[harmonic transition-state theory on r2SCAN+rVV10//rev-vdW-DF2] elementary step TaCl5(ads) + Al(ads) → TaCl4(ads) + AlCl(ads) on the Al-terminated (110) surface of Al3Ta (remark: the same calculation in rev-vdW-DF2 missed its lab check on barriers; a lower path, on which other bonds change too, may exist): log10 of the forward rate constant in s⁻¹ at 200 °C, per site at unit coverages = 1.0, log10 of the forward rate constant in s⁻¹ at 300 °C, per site at unit coverages = 3.1, log10 of the forward rate constant in s⁻¹ at 400 °C, per site at unit coverages = 4.6
[harmonic transition-state theory on r2SCAN+rVV10//rev-vdW-DF2] reaction CH2C(O)CHCC(C)CC* + O* → CHC(O)CHCC(C)CC* + OH* on the Ru(10-11) surface (remark: the same calculation in rev-vdW-DF2 missed its lab check on barriers): log10 of the forward rate constant in s⁻¹ at 200 °C, per site at unit coverages = 0.7, log10 of the forward rate constant in s⁻¹ at 300 °C, per site at unit coverages = 2.8, log10 of the forward rate constant in s⁻¹ at 400 °C, per site at unit coverages = 4.3, base-10 logarithm of the per-site reverse rate constant in s⁻¹ at 300 °C and unit coverages = 6.2
[harmonic transition-state theory on RPBE//rev-vdW-DF2] conversion of the adsorbates Al(CH3CH(CH2)CH3)2 and CuI into the adsorbates Al(CH3CH(CH2)CH3)2I and Cu on θ-CuAl2(001) terminated by aluminum (remark: the barrier may be too low, as DFT didn't follow the whole path): log10 of the forward rate constant in s⁻¹ at 200 °C, per site at unit coverages = -0.2, log10 of the forward rate constant in s⁻¹ at 300 °C, per site at unit coverages = 1.8, log10 of the forward rate constant in s⁻¹ at 400 °C, per site at unit coverages = 3.2
[harmonic transition-state theory on r2SCAN+rVV10//rev-vdW-DF2] elementary step Mo(C6H6)2* → Mo(C6H6)* + C6H6* on Mo(110) at an H precoverage of 4.6 nm⁻², surface cell area 1.75 nm² (remark: the same calculation in rev-vdW-DF2 missed its lab check on clean surfaces' barriers; a lower path, on which other bonds change too, may exist; the path may rise further; only an estimate, as no saddle converged; may be too fast, as any rise to the separated fragments isn't counted): log10 k_fwd (s⁻¹) at 200 °C = 0.4, log10 k_fwd (s⁻¹) at 300 °C = 2.4, log10 k_fwd (s⁻¹) at 400 °C = 3.9